Computed values

compound & space group & system & functional & remark & result \\
\hline
the reaction IrF6* + Si* → IrF5* + SiF* on Ir(211) precovered with 3.7 Si per nm² & - & 1.09 nm² cell & rev-vdW-DF2 & this method missed its lab check on clean surfaces' barriers; it may split as it lands; only an estimate, as no saddle converged & activation barrier from the separately adsorbed reactants 0.54 eV \\
antiferrodistortive SrTiO3 & - & Rh substituting for Ti (Rh_Ti), total magnetization (μB): 3 for q = +2, 2 for q = +1 & HISS & depends on the cell's size; may include a distortion of the host itself & mass-weighted displacement ΔQ between the charge states (+2/+1) 1.72 amu^½ Å; largest displacement of an atom between the charge states (+2/+1) 0.09 Å \\
a-InGaZnO (In:Ga:Zn = 1:4:1) & - & O atom (bonded to 3 Ga; 2.63 Å from the defect) at an O vacancy (charge 0; the missing O was bonded to 3 Ga; nearest metals Ga at 1.4 Å, Ga at 1.7 Å, Ga at 2.0 Å, Ga at 3.3 Å and Ga at 3.7 Å) & DFT (r2SCAN) & not checked against measurements; a learned potential made the glass; includes a lasting rearrangement of the glass; with the core hole its sign may differ & initial-state O 1s binding-energy shift (relative to its element's mean in the defect-free film) 0.07 eV; initial-state O 1s binding-energy shift (relative to the same atom without the defect) 0.57 eV \\
ordered Hf0.5Zr0.5O2 & P-1 & Pd substituting for Zr (Pd_Zr), alloy with ordered site occupancies & hybrid DFT (HSE06) & - & distance from the Pd atom to its nearest neighbour, O (charge -3) 2.07 Å; displacement of the Pd atom from the lattice site (charge -3) 0.78 Å; distance from the Pd atom to its nearest neighbour, O (charge -4) 1.96 Å; displacement of the Pd atom from the lattice site (charge -4) 1.25 Å \\
rock-salt MgO & - & Mn substituting for Mg (Mn_Mg), charge +1, spin 2, about D4h symmetry, nucleus: Mn with 6 O at 1.98 to 2.17 Å, part of the defect and with the most spin & DD-PBE0 on HSE06 geometries & - & net spin on the atom (in its Voronoi cell) 3.795 electrons \\
uncoated hexagonal La2O3 (0001) & - & ordered monolayer of the sulfonic acid C8H18O3S (R-SO3H → RSO3* + H*, R = octyl, H* on a surface anion), 4.99 molecules/nm², 2 per cell & BEEF-vdW on rev-vdW-DF2 geometries & not checked against measurements; includes a rearrangement of the surface & reaction energy per molecule (from the uncoated surface and the gas, negative if favourable) -1.67 eV \\
one Se atom on free-standing graphene with a divacancy rebuilt as three pentagons and three heptagons & - & - & r²SCAN+rVV10 & r2SCAN+rVV10 missed the one such barrier measured; bonds of the sheet break open; the atom probably desorbs more easily than it passes & barrier to pass through the sheet from where it lands 4.65 eV \\
adsorbate-free Si(001)-2×1 with SB steps in the rebonded configuration & - & reaction Si3H8(g) → SiH(SiH3)2* + H* (dissociative adsorption) at two neighbouring rebonded atoms at a step's foot (bare Si and bare Si), in-plane supercell area 4.73 nm² & RPBE//r²SCAN+rVV10 & r2SCAN+rVV10 missed its lab check on barriers; a structure isn't fully relaxed; its electronic state is in doubt; other bonds change too; the steps were kept buckled, though a level form with spins is lower in some methods & reverse barrier (largest rise from a minimum to a saddle) 1.88 eV \\
zinc-blende GaAs & - & S-H pair (S_As–H_i), charge 0, C3v symmetry, local vibrational mode: the 3rd highest of 4, 2-fold degenerate & DFT (r2SCAN) & may lie within the host's longitudinal optical band & isotope shift of the harmonic wavenumber (³⁴S in place of ³²S at the defect's S) -2.5 cm-1 \\
reaction Ru(C6H6)(chd)* → Ru(chd)* + C6H6* on Al-terminated RuAl(100) precovered with 6.2 CH3 per nm² & - & 1.61 nm² cell, chd: 1,3-cyclohexadiene & RPBE//rev-vdW-DF2 & - & energy of the transition state relative to the gas-phase reactant 3.40 eV \\
trigonal Ta2N & P-31m & dissolved Os, element-rich limits at μ_i = μ_i(pure element) or where a vacancy formation energy reaches zero, other compounds neglected & DFT (r2SCAN) & not checked against measurements & equilibrium activation energy of diffusion as an interstitial, from its most stable site (Ta-rich) 5.59 eV; equilibrium activation energy of diffusion as an interstitial, from its most stable site (N-rich) 7.13 eV \\
free-standing (-111) slab of monoclinic (P21/c) ZrO2 with 6 cation layers & - & 2 H2O per face per 44 Å² cell, 2 Gd_Zr and 1 O vacancy, dopants in the central layers & r²SCAN on r²SCAN+rVV10 geometries & not checked against measurements & solution energy (taking up bixbyite Gd2O3 and giving off monoclinic ZrO2) 0.693 eV per Gd \\